[DFT-r2SCAN] Y₉LaSi₈ (space group P2₁, no. 4): electronic DOS at the Fermi energy = 0.69 per eV per atom
[DFT-r2SCAN] AlAgPdTi (space group F4̄3m, no. 216): electronic DOS at the Fermi energy = 0.48 per eV per atom
[DFT-r2SCAN] Ga₂Th (space group I4₁/amd, no. 141): electronic DOS at the Fermi energy = 0.13 per eV per atom
[DFT-r2SCAN] Pd₅Ca₂Sb₂ (space group P4/mmm, no. 123): electronic DOS at the Fermi energy = 0.34 per eV per atom
[DFT-r2SCAN] Ru₄La₈Ca (space group C2/m, no. 12): electronic DOS at the Fermi energy = 0.74 per eV per atom
[DFT-r2SCAN] HfY₆S₈ (space group Fm3̄m, no. 225): electronic DOS at the Fermi energy = 0.43 per eV per atom
[DFT-r2SCAN] ZnPt₄La₂Ge₃ (space group P4̄m2, no. 115): electronic DOS at the Fermi energy = 0.49 per eV per atom
[DFT-r2SCAN] GaPdNb (space group I4mm, no. 107): electronic DOS at the Fermi energy = 0.40 per eV per atom
[DFT-r2SCAN] Rh₂LaAs₂ (space group I4/mmm, no. 139): electronic DOS at the Fermi energy = 0.90 per eV per atom
[r2SCAN+rVV10] Sn₃MgTe₄ (space group P4/mmm, no. 123): electronic DOS at the Fermi energy = 0.008 per eV per atom
[DFT-r2SCAN] Ta4NbCr (space group P4/mmm): electronic DOS at the Fermi energy = 1.08 per eV per atom
[DFT-r2SCAN] In₃CuLa₃ (space group C2/m, no. 12): electronic DOS at the Fermi energy = 0.66 per eV per atom